DFT results

When the dissociation of adsorbed CH3CH(CH3)OH into CH3C(CH3)OH* and H* on Ru(0001) bearing 1.3 2,4-dimethylpentadienyl per nm² (1.59 nm² cell, dmpd: 2,4-dimethylpentadienyl) is calculated with RPBE//rev-vdW-DF2 (remark: the clean surface's cell may differ in width), the ΔEa,app (covered − clean), with gas-phase reference states is 0.21 eV.
When the reaction Ir(MeCp)(cod)* + O* → Ir(MeCp)* + cyclo[CH(O)CH2CH2CHCHCH2CH2CH]* on Ir(111) precovered with 7.4 O per nm² (1.61 nm² cell, cod: 1,5-cyclooctadiene) is calculated with rev-vdW-DF2 (remark: this method missed its lab check on clean surfaces' barriers; the clean surface's value is doubtful; DFT didn't follow the whole path; it binds differently on the clean surface; the clean surface's cell may differ in width), the ΔEa,app (covered − clean), with gas-phase reference states is 1.34 eV.